Task: estimate the PBEsol result for SnAl₃Pt₄La₂ (space group P4̄m2).
Answer: electronic density of states near the Fermi level (within about 0.4 eV) 0.593 states/eV per atom

Q: What does PBEsol give for a neutral Ag vacancy (V_{Ag}) (next to 11 Ag and 1 Ir) in Ag₈Ir (space group I4/mmm) (27-atom cell)?
A: The electronic density of states near the Fermi level (within about 0.4 eV) is 0.499 states/eV per atom.

Task: estimate the LDA result for A15 Mo3Sn (space group Pm-3n).
Answer: electronic density of states near the Fermi level (within about 0.4 eV) 0.567 states/eV per atom

Task: estimate the HSE06 result for a neutral B self-interstitial (Bᵢ) in AlB₇P₆As₂ (space group P3m1) (48-atom cell).
Answer: electronic density of states near the Fermi level (within about 0.4 eV) 0.083 states/eV per atom

Q: What does r²SCAN give for Ni₃Pt₃Ge₄ (space group Amm2)?
A: The electronic density of states near the Fermi level (within about 0.4 eV) is 0.396 states/eV per atom.

Task: estimate the HSE06 result for a neutral H interstitial in β-Hg (space group I4/mmm) (32-atom cell) (remark: doubtful).
Answer: electronic density of states near the Fermi level (within about 0.4 eV) 0.192 states/eV per atom

Q: What does BLYP give for Au2Ag8InSn (space group P-1)?
A: The electronic density of states near the Fermi level (within about 0.4 eV) is 0.280 states/eV per atom.

Q: What does PBEsol give for Cu-site Pt (Pt_{Cu}) in Cu₄PdSb (space group F4̄3m) (1 in 16)?
A: The electronic density of states near the Fermi level (within about 0.4 eV) is 0.430 states/eV per atom.

Q: What does PBEsol give for Y7In2Se3 (space group C2/m)?
A: The electronic density of states near the Fermi level (within about 0.4 eV) is 0.859 states/eV per atom.

Q: What does r²SCAN give for Ni₂Nb (space group P6₃/mmc)?
A: The electronic density of states near the Fermi level (within about 0.4 eV) is 1.276 states/eV per atom.

Q: What does optB88-vdW give for N-site P (P_{N}) (site 4 of 4) in WNb₅C₂N₄ (space group P3m1) (1 in 16)?
A: The electronic density of states near the Fermi level (within about 0.4 eV) is 0.310 states/eV per atom.

Q: What does HSE06 give for Ga₂Ni₂Ba (space group I4/mmm)?
A: The electronic density of states near the Fermi level (within about 0.4 eV) is 0.513 states/eV per atom.

Task: estimate the HSE06 result for Zr substituting for Sc (14-fold site) in Sc4PtCu2Ga (space group R-3m) (1 in 16).
Answer: electronic density of states near the Fermi level (within about 0.4 eV) 0.494 states/eV per atom

Task: estimate the rev-vdW-DF2 result for Al₄InAu₃Ca₂ (space group P4̄m2).
Answer: electronic density of states near the Fermi level (within about 0.4 eV) 0.421 states/eV per atom

Task: estimate the r²SCAN result for a neutral Ga vacancy (V_{Ga}) (12-fold site) in Ga₆Ag (space group P4/mmm) (28-atom cell).
Answer: electronic density of states near the Fermi level (within about 0.4 eV) 0.360 states/eV per atom

Task: estimate the rVV10 result for SnTi₂TaSe₈ (space group P3m1).
Answer: electronic density of states near the Fermi level (within about 0.4 eV) 0.422 states/eV per atom, shear modulus (VRH average) 21.61 GPa, Young's modulus E in the Hill approximation 54.55 GPa, C11 109.6 GPa, C12 28.54 GPa and C13 15.54 GPa